Q: What does HSE06 at r2SCAN's lattice give for interstitial O in 4H-SiC (P63mc) (4H polytype, charge -2, C3v symmetry) (remark: further local modes may be missing)?
A: The mean O–Si distance (defect O to 4 Si neighbours) is 1.785 Å.